First-principles data

crystal & space group & system & functional & remark & result \\
\hline
Ru(0001) with a quarter monolayer of atomic oxygen adsorbed at hcp hollows in a (2×2) arrangement & - & N atom (in C2H6N; bonded to 2 C, and to Ru of the surface) of reacted Sn(NMe2)4 (split into C6H18N3Sn (on Ru) and C2H6N (on Ru)), coverage 0.99 per nm² & PBEsol ΔSCF on r2SCAN+rVV10 geometries & not checked against measurements; other products may be lower & core-level N 1s binding-energy shift (relative to N bonded to 2 C and Sn in gaseous Sn(NMe2)4, after adding the adsorbate-free surface's work function) -0.66 eV \\
polar-oriented Al$_{0.25}$Ga$_{0.75}$N with Si$_{3}$N$_{4}$ overlayers & - & N atom (bonded to 2 Al at 1.89 to 1.92 Å and 2 Ga at 1.94 to 1.96 Å; 1.9 Å from the defect's centre; 1.3 Å into the Al0.25Ga0.75N from the interface at the metal face (0001) of Al0.25Ga0.75N) at an Al dangling bond (backed by three N) (charge 0; spin moment 1 μB; 0.7 Å into the Al0.25Ga0.75N from the interface at the metal face (0001) of Al0.25Ga0.75N) in a stack & HSE06 ΔSCF & atoms' shifts narrowly missed their lab check; one small model of the interface; the mean of any spin-split line & core-level N 1s binding-energy shift (relative to the same atom without the defect) -0.03 eV \\
Si4O5N2 on Si(001) & - & N atom (bonded to 3 Si at 1.74 to 1.79 Å; 2.6 Å from the defect's centre; 0.3 Å into the amorphous Si4O5N2 from the interface) at an O vacancy (charge 0; 2.7 Å into the amorphous Si4O5N2 from the interface) in a stack & HSE06 ΔSCF & atoms' shifts narrowly missed their lab check; one small model of the interface & core-level N 1s binding-energy shift (relative to the same atom without the defect) 0.05 eV \\
pristine W(110) & - & N atom (in C6H18N3Ti; bonded to 2 C and Ti, and to W of the surface; one of 2 alike) of the adsorbed product of the step Ti(NMe2)4 → Ti(NMe2)3* + NMe2*, coverage 0.88 per nm² & PBEsol ΔSCF on r2SCAN+rVV10 geometries & not checked against measurements; the product may have lower forms & core-level N 1s binding-energy shift (relative to N bonded to 2 C and Ti in gaseous Ti(NMe2)4, after adding the adsorbate-free surface's work function) 0.53 eV \\
hydroxyl-covered monoclinic HfO$_{2}$($\bar{1}$11) with OH densities of 2.3 nm⁻² (terminal) and 2.3 nm⁻² (bridging) & - & N atom (in C6H6N; bonded to H and C, and to Hf of the surface; accepting an H bond from O) of the adsorbed product of the step OH* + aniline → NHPh* + H2O, coverage 0.76 per nm² & HSE06 ΔSCF on r2SCAN+rVV10 geometries & not checked against measurements; the product may have lower forms & core-level N 1s binding-energy shift (relative to N bonded to 2 H and C in gaseous aniline) -2.79 eV \\
NH$_{2}$/NH-terminated β-Si$_{3}$N$_{4}$(0001) with 6.0 NH$_{2}$ nm⁻² and 6.0 NH nm⁻² & - & N atom (in Cl4H2NSi2; bonded to 2 H and Si; donating an H bond to N) of the adsorbed product of the step N-Si(SiCl3)Cl2* + NH3 → N-Si(SiCl3)Cl(NH2)* + HCl (earlier: Si2Cl6 binds at N-H and loses Cl as HCl; SiCl3 = trichlorosilyl), coverage 0.67 per nm² & r2SCAN ΔSCF on r2SCAN+rVV10 geometries & not checked against measurements; the product may have lower forms & core-level N 1s binding-energy shift (relative to N bonded to 3 H in gaseous NH3) -3.03 eV; initial-state part of the N 1s shift (relative to N bonded to 3 H in gaseous NH3) -0.53 eV; final-state (screening) part of the N 1s shift (relative to N bonded to 3 H in gaseous NH3) -2.50 eV \\
(110) surface of molybdenum with a 2×1 superstructure of oxygen in threefold hollows at half-monolayer coverage & - & N atom (in C9H17HfN2; bonded to 2 C and Hf, and to Mo of the surface) of reacted HfCp(NMe2)3 (split into C9H17HfN2 (on Mo and O) and C2H6N (on Mo)), coverage 0.89 per nm² & PBEsol ΔSCF on r2SCAN+rVV10 geometries & not checked against measurements; other products may be lower & core-level N 1s binding-energy shift (relative to N bonded to 2 C and Hf in gaseous HfCp(NMe2)3, after adding the adsorbate-free surface's work function) 0.38 eV \\
α-gallium nitride & - & nearest-neighbor N$_{i}$–H$_{i}$ pair, charge 0, atom: N with 1 N at 1.44 Å and 2 Ga at 1.86 Å, bonded to the defect's own N & r2SCAN ΔSCF & such values missed their lab check & core-level N 1s binding-energy shift (relative to the perfect crystal) -0.07 eV; initial-state part of the N 1s shift (relative to the perfect crystal) -0.48 eV; final-state (screening) part of the N 1s shift (relative to the perfect crystal) 0.41 eV \\
sinoite (disilicon dinitride oxide) & - & Ti$_{Si}$, charge 0, atom: N with 2 Si at 1.71 Å and 1 Ti at 1.87 Å, 1.9 Å from the defect & PBEsol ΔSCF on r2SCAN geometries & such values missed their lab check & core-level N 1s binding-energy shift (relative to the perfect crystal) -0.56 eV \\
Ir(111)-(2×2)-O (θ = 1/4, fcc sites) & - & N atom (bonded to 2 C, and to Ir of the surface) of intact adsorbed pyridine, coverage 0.98 per nm² & r2SCAN ΔSCF on r2SCAN+rVV10 geometries & not checked against measurements; at best metastable, as a reacted form is lower & core-level N 1s binding-energy shift (relative to N bonded to 2 C in gaseous pyridine, after adding the adsorbate-free surface's work function) 0.54 eV; initial-state part of the N 1s shift (relative to N bonded to 2 C in gaseous pyridine, after adding the adsorbate-free surface's work function) 3.48 eV; final-state (screening) part of the N 1s shift (relative to N bonded to 2 C in gaseous pyridine, after adding the adsorbate-free surface's work function) -2.94 eV \\
α-cristobalite SiO$_{2}$(101) slab with single (Q3) silanols at a coverage of 4.9 nm⁻² & - & N atom (in C6H19N3OTa; bonded to 2 C and Ta; N-C 1.46 Å, N-Ta 1.98 Å; one of 2 alike) of the adsorbed product of the step O-Ta(NMe2)4* + H2O → O-Ta(NMe2)3(OH)* + HNMe2 (earlier: Ta(NMe2)5 binds at O-H and loses NMe2 as HNMe2), coverage 0.61 per nm² & HSE06 ΔSCF on r2SCAN+rVV10 geometries & not checked against measurements; the product may have lower forms & core-level N 1s binding-energy shift (relative to N bonded to 2 C and Ta in gaseous Ta(NMe2)5, the mean over its unlike such atoms) 1.17 eV \\
polar-oriented GaN with Si$_{3}$N$_{4}$ overlayers & - & N atom (bonded to 2 Si at 1.64 to 1.66 Å with an angle of 117°; 2.7 Å from the defect's centre; 3.5 Å into the amorphous Si3N4 from the interface at the Ga face (0001) of GaN) at an N vacancy (charge +1; 5.1 Å into the amorphous Si3N4 from the interface at the Ga face (0001) of GaN) in a stack & r2SCAN ΔSCF on HSE06 geometries & atoms' shifts narrowly missed their lab check; one small model of the interface; includes a wider rearrangement of the stack; atoms move off their sites; includes this model's interface dipole & core-level N 1s binding-energy shift (relative to the mean line inside the GaN without the defect) -1.42 eV \\
pristine Rh(111) & - & N atom (bonded to H, C and N, and to Rh of the surface) of intact adsorbed benzotriazole, coverage 1.01 per nm² & r2SCAN ΔSCF on r2SCAN+rVV10 geometries & not checked against measurements & core-level N 1s binding-energy shift (relative to N bonded to H, C and N in gaseous benzotriazole, after adding the adsorbate-free surface's work function) -1.54 eV; initial-state part of the N 1s shift (relative to N bonded to H, C and N in gaseous benzotriazole, after adding the adsorbate-free surface's work function) 1.47 eV; final-state (screening) part of the N 1s shift (relative to N bonded to H, C and N in gaseous benzotriazole, after adding the adsorbate-free surface's work function) -3.01 eV \\
clean surface of InGaZnO$_{4}$ in the amorphous phase & - & N atom (bonded to 2 C and Hf, and to Zn of the surface) of intact adsorbed HfCp(NMe2)3, coverage 0.86 per nm² & r2SCAN ΔSCF on r2SCAN+rVV10 geometries & not checked against measurements; one small patch, and a learned potential made the glass & core-level N 1s binding-energy shift (relative to N bonded to 2 C and Hf in gaseous HfCp(NMe2)3) 1.30 eV; initial-state part of the N 1s shift (relative to N bonded to 2 C and Hf in gaseous HfCp(NMe2)3) 2.41 eV; final-state (screening) part of the N 1s shift (relative to N bonded to 2 C and Hf in gaseous HfCp(NMe2)3) -1.11 eV \\
diamond cubic silicon & - & nearest-neighbor N$_{i}$–Sb$_{Si}$ pair, charge +2, atom: N with 3 Si at 1.70 to 1.79 Å, part of the defect & r2SCAN ΔSCF & such values missed their lab check; one k-point can split like atoms by about 0.3 eV & core-level N 1s binding-energy shift (relative to N on Si's site at charge -1) 0.94 eV; initial-state part of the N 1s shift (relative to N on Si's site at charge -1) 0.59 eV; final-state (screening) part of the N 1s shift (relative to N on Si's site at charge -1) 0.35 eV \\
CoSi$_{2}$(111) without adsorbates, its outer trilayer consisting of one Co plane between two Si planes & - & N atom (bonded to N, and to Si and Co of the surface) of intact adsorbed N2O, coverage 0.91 per nm² & r2SCAN ΔSCF on r2SCAN+rVV10 geometries & not checked against measurements; at best metastable, as a reacted form is lower & core-level N 1s binding-energy shift (relative to N bonded to N in gaseous N2O, after adding the adsorbate-free surface's work function) -4.68 eV; initial-state part of the N 1s shift (relative to N bonded to N in gaseous N2O, after adding the adsorbate-free surface's work function) 0.32 eV; final-state (screening) part of the N 1s shift (relative to N bonded to N in gaseous N2O, after adding the adsorbate-free surface's work function) -5.00 eV \\
C & Fd-3m & N on C's site next to interstitial H, charge 0, atom: N with 1 H at 1.30 Å and 3 C at 1.45 Å, part of the defect & PBEsol ΔSCF on r2SCAN geometries & such values missed their lab check & core-level N 1s binding-energy shift (relative to N on C's site at charge +1) -3.70 eV \\
4H-silicon carbide & P6$_{3}$mc & nearest-neighbor O$_{C}$–N$_{C}$ pair, 4H polytype, charge +1, on the C site with 4 Si at 1.89 Å, atom: N with 3 Si at 1.81 to 1.82 Å, part of the defect & PBEsol ΔSCF on r2SCAN geometries & such values missed their lab check & core-level N 1s binding-energy shift (relative to N on C's site at charge +1) -1.19 eV \\
TiN(001)/a-HfO$_{2}$/TiN(001) (+5.2 O/nm²) & - & N atom (bonded to 5 Ti at 2.12 to 2.18 Å and 1 La at 2.98 Å; bonded to the added La; in the electrode's outer plane) at La on Hf's site (2.9 Å into the amorphous HfO2 from the electrode's outer plane) in a stack & PBEsol ΔSCF on r2SCAN geometries & atoms' shifts narrowly missed their lab check; one small model of the interface; the stack has a lower, rebuilt form; includes a wider rearrangement of the stack; atoms move off their sites & core-level N 1s binding-energy shift (relative to the same atom without the defect) -0.06 eV; initial-state part of the N 1s shift (relative to the same atom without the defect) -0.08 eV; final-state (screening) part of the N 1s shift (relative to the same atom without the defect) 0.02 eV \\
bare, unpassivated NiSi(010) (space group No. 62, Pnma setting, b shortest) & - & N atom (bonded to 2 Si and 2 Ni of the surface) of adsorbed atomic N, coverage 0.89 per nm² & RPBE ΔSCF on r2SCAN+rVV10 geometries & not checked against measurements; the thin slab distorts; the surface is metastable, as it has a lower form & core-level N 1s binding-energy shift (relative to N bonded to 3 H in gaseous NH3, after adding the adsorbate-free surface's work function) -4.32 eV \\
amorphous Al2O3 between TaN(001) electrodes with 4.8 more O per nm² & - & N atom (bonded to 1 Al at 1.83 Å and 4 Ta at 2.13 to 2.16 Å; bonded to the added Al; 1.5 Å into the electrode from the electrode's outer plane) at Al on Ta's site (0.3 Å outside the electrode's outer plane) in a stack & r2SCAN ΔSCF & atoms' shifts narrowly missed their lab check; one small model of the interface; the stack has a lower, rebuilt form & core-level N 1s binding-energy shift (relative to the same atom without the defect) -1.11 eV \\
pseudomorphic Al0.5Ga0.5N on GaN(0001) & - & N atom (bonded to 4 Ga at 1.94 to 1.96 Å; 6.1 Å into the GaN from the interface at the N face (000-1) of GaN) in a stack & PBEsol ΔSCF on HSE06 geometries & atoms' shifts narrowly missed their lab check; one small model of the interface; the alloy is an ordered stand-in & core-level N 1s binding-energy shift (relative to the mean line inside the GaN) 0.00 eV; initial-state part of the N 1s shift (relative to the mean line inside the GaN) 0.00 eV; final-state (screening) part of the N 1s shift (relative to the mean line inside the GaN) 0.00 eV \\
adsorbate-free Ge(100) with buckled Ge-Ge dimers in a p(2×2) arrangement & - & N atom (in C6H18HfN3; bonded to 2 C and Hf; one of 2 alike) of the adsorbed product of the step Hf(NMe2)4 → Hf(NMe2)3* + NMe2*, coverage 0.78 per nm² & PBEsol ΔSCF on r2SCAN+rVV10 geometries & not checked against measurements; the product may have lower forms & core-level N 1s binding-energy shift (relative to N bonded to 2 C and Hf in gaseous Hf(NMe2)4) 0.23 eV \\
bare TiN(100) & - & N atom (bonded to N) of intact adsorbed N2, coverage 0.86 per nm² & PBEsol ΔSCF on r2SCAN+rVV10 geometries & not checked against measurements & core-level N 1s binding-energy shift (relative to N bonded to N in gaseous N2, after adding the adsorbate-free surface's work function) -7.44 eV \\
polar-oriented GaN with SiO$_{2}$ overlayers & - & N atom (bonded to 1 Si at 1.80 Å and 3 Ga at 1.94 to 1.97 Å; 0.7 Å into the GaN from the interface at the N face (000-1) of GaN) in a stack & HSE06 ΔSCF & atoms' shifts narrowly missed their lab check; one small model of the interface & core-level N 1s binding-energy shift (relative to the mean line inside the GaN) 0.31 eV \\
pristine AlN(10$\bar{1}$0) & - & N atom (bonded to 2 C and Si, and to Al of the surface; one of 2 alike) of intact adsorbed SiH(NMe2)3, coverage 1.08 per nm² & PBEsol ΔSCF on r2SCAN+rVV10 geometries & not checked against measurements; at best metastable, as a reacted form is lower & core-level N 1s binding-energy shift (relative to N bonded to 2 C and Si in gaseous SiH(NMe2)3) 1.58 eV \\
a-Al$_{2}$O$_{3}$ (7.2 OH/nm²) & - & N atom (bonded to 2 H and C, and to Al of the surface) of intact adsorbed tBuNH2, coverage 0.90 per nm² & r2SCAN ΔSCF on r2SCAN+rVV10 geometries & not checked against measurements; one small patch, and a learned potential made the glass; the surface is metastable, as it has a lower form & core-level N 1s binding-energy shift (relative to N bonded to 2 H and C in gaseous tBuNH2) 1.15 eV; initial-state part of the N 1s shift (relative to N bonded to 2 H and C in gaseous tBuNH2) 2.27 eV; final-state (screening) part of the N 1s shift (relative to N bonded to 2 H and C in gaseous tBuNH2) -1.12 eV \\
TiN(001)/a-ZrO$_{2}$/TiN(001) (+5.2 O/nm²) & - & N atom (bonded to 5 Ti at 1.98 to 2.44 Å; 2.7 Å from the defect's centre; in the electrode's outer plane) at interstitial O (1.9 Å into the amorphous ZrO2 from the electrode's outer plane) in a stack & PBEsol ΔSCF on r2SCAN geometries & atoms' shifts narrowly missed their lab check; one small model of the interface; includes a wider rearrangement of the stack & core-level N 1s binding-energy shift (relative to the same atom without the defect) -0.27 eV; initial-state part of the N 1s shift (relative to the same atom without the defect) -0.24 eV; final-state (screening) part of the N 1s shift (relative to the same atom without the defect) -0.03 eV \\
nitrided SiO$_{2}$/4H-SiC(11$\bar{2}$0) & - & N atom (bonded to 1 H at 1.01 Å and 2 Si at 1.73 to 1.75 Å; bonded to the added H; 0.7 Å into the 4H-SiC from the interface) at a Si vacancy with added 4 H (charge 0; 1.9 Å into the 4H-SiC from the interface) in a stack & HSE06 ΔSCF & atoms' shifts narrowly missed their lab check; one small model of the interface & core-level N 1s binding-energy shift (relative to the same atom without the defect) 0.50 eV \\
wurtzite zinc oxide & - & nearest-neighbor Zn$_{i}$–N$_{O}$ pair, charge +1, atom: N with 5 Zn at 1.94 to 2.03 Å, part of the defect & PBEsol ΔSCF on r2SCAN geometries & such values missed their lab check & core-level N 1s binding-energy shift (relative to N on O's site at charge -1) 1.71 eV \\
(0001) Al$_{0.25}$Ga$_{0.75}$N capped with Al$_{2}$O$_{3}$ & - & N atom (bonded to 1 Al at 1.91 Å and 3 Ga at 1.95 to 2.11 Å; 3.1 Å from the defect's centre; 6.2 Å into the Al0.25Ga0.75N from the interface at the N face (000-1) of Al0.25Ga0.75N) at an N vacancy (charge -1; 6.1 Å into the Al0.25Ga0.75N from the interface at the N face (000-1) of Al0.25Ga0.75N) in a stack & HSE06 ΔSCF & atoms' shifts narrowly missed their lab check; one small model of the interface; the glass has partly ordered & core-level N 1s binding-energy shift (relative to the same atom without the defect) -0.46 eV \\
bare RuAl(110) & - & N atom (in C5H16NSi2; bonded to H and 2 Si, and to Ru of the surface) of reacted SiMe3(NHSiMe3) (split into C5H16NSi2 (on Ru) and CH3 (on Ru)), coverage 1.00 per nm² & PBEsol ΔSCF on r2SCAN+rVV10 geometries & not checked against measurements; other products may be lower & core-level N 1s binding-energy shift (relative to N bonded to H and 2 Si in gaseous SiMe3(NHSiMe3), after adding the adsorbate-free surface's work function) -0.29 eV \\